Simulation summary

We ran r²SCAN+rVV10 on a free-standing (101) slab of polar orthorhombic (Pca21) Hf$_{0.5}$Zr$_{0.5}$O$_{2}$ with 8 cation layers (polar axis c, Hf and Zr in alternate planes, 1×2 cell, with 1 × (F⁻ added on the positive face and O replaced by F on the negative face) per 74 Å² cell) (remark: not checked against measurements) and found that its energy of the crystal that it was cut from relative to the bulk monoclinic (P21/c) phase is 38.7 meV per cation, its vacuum level at the polarization's positive face minus that at its negative face is -0.55 eV and its change in ionisation energy from the bare film (from the bulk band edge, mean of both faces) is 0.72 eV.
When a freestanding nanosheet of polar Pmn2_1-phase HfO$_{2}$ with (110) faces and 5 cation layers (indexed on a 3.4 × 5.1 × 3.8 Å cell, in-plane lattice relaxed, with areas as cut, bare) is calculated with r²SCAN+rVV10 (remark: not checked against measurements), the energy of the crystal that it was cut from relative to the bulk monoclinic (P21/c) phase is 109.9 meV per cation.
We ran r²SCAN on r²SCAN+rVV10 geometries on a c-ZrO$_{2}$ (110) slab in vacuum (Fm-3m, 12 cation layers) (bare, held to its symmetry) (remark: not checked against measurements) and found that its energy of the crystal that it was cut from relative to the bulk monoclinic (P21/c) phase is 167.6 meV per cation.